At the HSE06 level, Li2GaVO4 (space group I-4) shows a density of 3.718 g/cm³, a mean distance to the nearest neighbour of 1.894 Å, a lattice constant a of 4.467 Å, a lattice constant c of 8.889 Å and a mean distance from the V site to its 4 nearest neighbours of 1.896 Å.
At the MACE-MPA-0 (machine-learned potential) level, ordered Rb$_{0.5}$K$_{0.5}$LiSe (space group P4mm, #99) ((110) biaxial strain, ε = +3%) shows an energy relative to the unstrained cell of 6.364 meV/atom and a mean in-plane stress, positive in tension of 1.237 GPa.
At the LDA level, Rb$_2$ZrBr$_6$ (space group Fm$\bar{3}$m, #225) shows a mean electronic relative permittivity of 3.582, a long-wavelength refractive index (mean over directions) of 1.893 and a birefringence (extraordinary less ordinary index) of 0.000.
According to PET-OMAD-S+D3(BJ) (machine-learned potential), LiBa$_2$AgAs$_2$ (space group P$\bar{6}$m2, #187) has a bulk modulus of 46 GPa.